Simulation summary

1. KNaLaNbO5 in P4/nmm: r²SCAN crystallographic density Dx 4.47 g/cc, decomposition energy (negative if stable) -23 meV per atom, atomisation energy per atom 5.87 eV atom⁻¹
2. InNaCl₃ in P2₁: r²SCAN cell volume per atom 25.7 Å3/atom